{"compound": "cubic GaP", "system": "gallium self-interstitial, total magnetization (μB): 0 for q = +1, 1 for q = 0", "method": "HISS", "remark": "one charge is never the lowest (negative U); such values missed their lab check", "E_opt (vertical), electron photoionization to the conduction band from charge 0 [eV]": 1.29, "classical (Franck-Condon) emission energy for radiative hole capture at charge 0 [eV]": 1.25}
{"compound": "Ag at the Σ5 symmetric tilt GB in bcc W with boundary plane (210) and tilt axis [001]", "system": "substituted for W, areal solute concentration 1.11 atoms/nm²", "method": "PBEsol + Landauer transport", "remark": "the same calculation in r2SCAN missed its lab check on pure metals' clean boundaries; may not be converged", "ΔRA relative to the clean boundary [fΩ m²]": 0.090, "AR [fΩ m²]": 1.42, "⟨R⟩, average electron reflection probability [%]": 57.1, "ballistic Landauer conductance per unit area [×10¹⁵ S/m²]": 0.4013}
{"compound": "individual cobalt atom adsorbed on the (110) surface of tantalum under an equibiaxial compressive strain of 3%", "method": "RPBE", "remark": "the same calculation in r2SCAN+rVV10 missed its lab check on metal adatoms; functionals disagree on its spin", "Eb of the adatom relative to the free atom (negative = bound) [eV]": -4.394}
{"compound": "hexagonal GaN", "system": "fluorine–scandium defect pair (F_N–Sc_Ga), total magnetization (μB): 0 for q = +2, 1 for q = +1", "method": "HISS", "remark": "one charge is never the lowest (negative U); one vibration describes it poorly; from an extrapolated curve; such values missed their lab check", "mean number of phonons emitted (Huang–Rhys factor) on relaxing in charge state +1 from the charge +2 geometry": 48}
{"compound": "amorphous ternary oxide containing gallium and zinc in a mole ratio of 1 to 2", "system": "Ga atom (bonded to 4 O; 3.31 Å from the defect) at an O vacancy (charge +2; the missing O was bonded to 3 Zn; nearest metals Zn at 2.1 Å, Zn at 2.7 Å, Zn at 2.7 Å, Ga at 3.2 Å and Zn at 3.3 Å)", "method": "r2SCAN meta-GGA", "remark": "such values missed their lab check; a learned potential made the glass; includes a lasting rearrangement of the glass", "⁷¹Ga quadrupolar coupling constant C_Q [MHz]": 19.8, "η (EFG)": 0.46}
{"compound": "amorphous In-Ga oxide (In:Ga = 1:5)", "system": "O atom (bonded to 3 Ga; 3.91 Å from the defect) at interstitial H (charge -1; as H on metal; nearest metals Ga at 1.5 Å, In at 2.5 Å, Ga at 2.8 Å, Ga at 2.9 Å and Ga at 3.2 Å)", "method": "LAK on r2SCAN geometries", "remark": "such values missed their lab check; a learned potential made the glass; usually not the lowest form at this charge", "C_Q(¹⁷O) [MHz]": 6.07}
{"compound": "NiAl", "space_group": "Pm-3m", "system": "chromium on the aluminum site, chemical potentials bounded by the elemental phases or spontaneous vacancy formation, competing compounds not considered", "method": "optB86b-vdW on r2SCAN geometries", "remark": "not checked against measurements", "Cr impurity formation energy in the Ni-rich limit, referenced to bulk Cr [eV]": 0.51, "Cr impurity formation energy in the Al-rich limit, referenced to bulk Cr [eV]": 1.58}
{"compound": "gaseous V(vinyl)Cl3", "system": "name: trichloro(vinyl)vanadium", "method": "binary-encounter-Bethe (BEB) theory on G0W0 levels//ωB97X-D3(BJ)", "remark": "not checked against measurements", "total EI cross section (70 eV) [Å²]": 18.8, "total EI cross section (100 eV) [Å²]": 18.2, "total EI cross section (200 eV) [Å²]": 14.4, "total EI cross section (500 eV) [Å²]": 8.40, "total EI cross section (1000 eV) [Å²]": 5.09}
{"compound": "clean Co(0001)", "system": "Hf atom (bonded to 4 I, and to 3 Co of the surface) of intact adsorbed HfI4, at a coverage of 1.19/nm²", "method": "PBEsol ΔSCF on r2SCAN+rVV10 geometries", "remark": "its lab check passed, but had no case like this; its calibration, in a metal, may not carry over; about the mean of a spin-split line; less sure for a transition metal in a compound", "EB(Hf 4f7/2) (EF = 0, calibrated to one experimental line) [eV]": 15.33}
{"compound": "HfSiO4", "space_group": "I41/amd", "system": "vanadium (V, which isn't a vacancy) on Hf's site, charge 0, spin 1/2, about D2d symmetry, nucleus: O with 1 Si at 1.63 Å, 1 Hf at 2.11 Å and 1 V at 2.17 Å, 2.17 Å from the atom with the most spin, mean of 4 alike", "method": "PBEsol on HSE06 geometries", "Fermi contact hyperfine coupling a_iso of ¹⁷O [MHz]": 3.67, "uniaxial hyperfine constant b of the oxygen-17 nucleus (A∥ = a + 2b) [MHz]": 2.84, "¹⁷O CQ [MHz]": 3.75, "net spin within the atom's Voronoi cell [electrons]": -0.017}
{"compound": "N diffusion along the Ir(111)/Si-terminated 3C-SiC(111) coincidence interface", "system": "4:3 heterointerface supercell, azimuthal angle 30°, misfit strain of 1.9% and 1.9% accommodated in SiC", "method": "DFT (PBEsol)", "remark": "the same calculation in r2SCAN missed its lab check; an idealized interface", "ΔE_seg (reference: most stable solute site in bulk Ir, negative = segregation favored) [eV]": -1.74}
{"compound": "amorphous In-Ga-Zn-O (In:Ga:Zn = 1:2:1)", "system": "O atom (neighbours Zn at 1.92 Å (which has 4 O), Ga at 1.99 Å (5 O), Ga at 2.09 Å (6 O), In at 2.18 Å (6 O)), pristine structure from quench run 8", "method": "HSE06 ΔSCF on r2SCAN geometries", "remark": "not checked against measurements; a learned potential made the glass", "O 1s core-level shift (CLS) from the mean O binding energy in the pristine film [eV]": -0.27}
{"compound": "MoSi2", "space_group": "I4/mmm", "system": "S trapped at a vacancy of Mo, S next to 5 Si", "method": "PBEsol on rescaled r2SCAN geometries", "remark": "not checked against measurements", "interstitial S–vacancy binding energy without zero-point correction (positive = attractive) [eV]": 4.78, "S–vacancy binding energy (relative to interstitial S, positive for attraction, with r2SCAN ZPE correction) [eV]": 4.80}
{"compound": "AuAl2", "space_group": "Fm-3m", "system": "free-standing (110) slab, 0.42 nm thick,, number of atomic layers: 2, T: 300 K, transport axis: [1-10]", "method": "PBEsol + non-self-consistent spin-orbit coupling on rescaled r2SCAN geometries", "remark": "not checked against measurements", "ballistic Landauer conductance per width [G₀/nm]": 3.14, "Sharvin conductance per unit area [×10¹⁵ S/m²]": 0.574, "per-area ballistic conductance ratio (G/A)/(G/A)_bulk": 0.862, "conductivity relative to bulk at the same constant relaxation time": 0.704}
{"compound": "amorphous In-Ga-Zn oxide (In:Ga:Zn = 10:1:1)", "system": "In atom (bonded to 5 O; 2.75 Å from the defect) at an O vacancy holding one H (charge +1; as H on metal; the missing O was bonded to 3 In and 1 Ga; nearest metals Ga at 1.8 Å, In at 2.2 Å, In at 2.5 Å, In at 2.8 Å and In at 3.6 Å)", "method": "LAK on r2SCAN geometries", "remark": "such values missed their lab check, which had only other elements; a learned potential made the glass; the structure isn't a minimum in HSE06", "QCC C_Q for In-115 [MHz]": -185}
{"compound": "Ru/o-HfO2/Ru stack in short circuit ((111)-oriented Pca2_1 film, (0001)-oriented metal)", "system": "6 cation planes thick, hcp Ru strained to fit the film, abrupt single-domain model, polarization counted from cubic fluorite, with 1 O removed for each outermost cation at its top interface, polarized away from the top interface", "method": "PBEsol on r2SCAN+rVV10 geometries", "remark": "not checked against measurements", "shift in the top-electrode electron injection barrier, referenced to the stoichiometric interface [eV]": -0.20}
{"compound": "missing O atom with 2 H atoms added, near the boundary of amorphous Al2O3 on amorphous SiO2", "system": "d_int = 5.2 Å (in a-Al2O3, from interface #1)", "method": "r2SCAN meta-GGA", "remark": "one site in one model; a nearby site is lower; a lower state of another sort isn't counted; includes a wider rearrangement of the stack; a lower structure may be missing; not checked against measurements", "energy required to remove 2 H as free atoms, with the charge staying at +2 [eV]": 5.90, "energy released on binding 2 free H atoms, for EF at mid-gap of amorphous Al2O3 [eV]": 5.90}
{"compound": "pristine m-HfO2(-111) surface", "system": "band of the symmetric N-C stretch of CH3 bonded to N (mixed with the Si-O stretch of O bonded to two Hf and Si; the higher in wavenumber of 2 such; one mode per cell) at the reacting site after the step SiMe2(NMe2)2 → SiMe2(NMe2)* + NMe2*, A_cell = 1.3 nm²", "method": "DFT (PBEsol)", "remark": "the product may have lower forms", "average interatomic distance in the bonds that stretch [Å]": 1.445}
{"compound": "H/Ge(111) at a coverage of one H on every top-layer Ge atom", "system": "etch step (*Ge)3GeH + I(g) → (*Ge)3Ge• + HI(g) (I• taking H), 1.25 nm² slab model", "method": "HSE06-D3(BJ)//r2SCAN+rVV10 with a CCSD(T) cluster correction", "remark": "this method missed its lab check on barriers; a barrierless path may exist; a lower path may exist; its electronic state is in doubt; no saddle was found; semilocal DFT tends to lower or remove radicals' barriers", "activation energy from the adsorbed state [eV]": 0.29}
{"compound": "bare anatase TiO2(101)", "system": "ordered monolayer of the phosphonic acid C7H9O3P (R-PO(OH)2 → RPO3H* + H*, R = benzyl, H* on a surface anion)", "method": "rev-vdW-DF2", "remark": "not checked against measurements; a small difference, which magnifies errors; at one density or more, protons moved, so the layer isn't quite the equation's product", "reaction energy per additional molecule as coverage goes from 2.58 to 3.45 nm⁻² (negative if favourable) [eV]": -2.1, "reaction energy per additional molecule as coverage goes from 3.45 to 5.17 nm⁻² (negative if favourable) [eV]": -0.9}
{"compound": "Hf0.5Zr0.5O2 (polar orthorhombic Pca2₁) doped with Be on 3.12% of the cation sublattice and charge-balanced by vacancies on 1.56% of O sites", "system": "0% biaxially strained (111) film, disorder represented by a single Zr16Hf15BeO63 SQS, concerted polarization flip along the tetragonal pathway", "method": "DFT (PBEsol)", "remark": "not checked against measurements; the tetragonal structure is distorted", "switching barrier Eb [meV per formula unit]": 41.0, "energy of the switched state referenced to the as-built state, dopants staying on the same sites [meV per formula unit]": 16.4, "spontaneous polarization Ps (half the switched charge along c) [μC/cm²]": 47.3}
{"compound": "Ge–O bond cleavage in Ge(SiH3)3-OH (a cluster model of SiGe) by H3PO4 in aqueous solution", "system": "reactants plus 3 explicit H2O, etchant conc. 1 M, direct non-adduct route", "method": "ωB97M-V/SMD//B3LYP-D4", "remark": "this method missed its lab check; the change with temperature is unreliable", "maximum Gibbs energy rise from the reactants or any minimum to a later transition state at 80 °C [kJ mol⁻¹]": 62.1, "log₁₀(k_TST/s⁻¹) per bond (80 °C, [etchant] = 1 M)": 3.7, "maximum Gibbs energy rise from the reactants or any minimum to a later transition state at 160 °C [kJ mol⁻¹]": 79.3, "log₁₀(k_TST/s⁻¹) per bond (160 °C, [etchant] = 1 M)": 3.4}
{"compound": "reaction of [Pt(OH)4(H2O)2] with C2H7NO in water to give [Pt(C2H6NO)(OH)3(H2O)] and 2 H2O", "system": "ligand, in any protonation state: ethanolamine", "method": "ωB97M-V/SMD//B3LYP-D4 with no outer waters", "remark": "not checked against measurements, and ωB97M-V/SMD's mean absolute error on binding constants is 9.3 log units", "decadic logarithm of Keq at 25 °C": 16.2, "standard free energy of reaction (ΔG°_r, 25 °C) [kJ mol⁻¹]": -92.7}
{"compound": "single Fe adatom at a close-packed step of Ir(100)", "method": "transition-state theory on RPBE with r2SCAN+rVV10's prefactor", "remark": "the same calculation in r2SCAN+rVV10 missed its lab check on barriers; the prefactor is assumed, and may be tenfold off", "step-edge exchange rate per path for adatom descent at 25 °C [s⁻¹]": 4.6e-13, "step-edge exchange rate per path for adatom descent at 100 °C [s⁻¹]": 4.8e-08, "step-edge exchange rate per path for adatom descent at 250 °C [s⁻¹]": 0.025, "step-edge exchange rate per path for adatom descent at 400 °C [s⁻¹]": 37}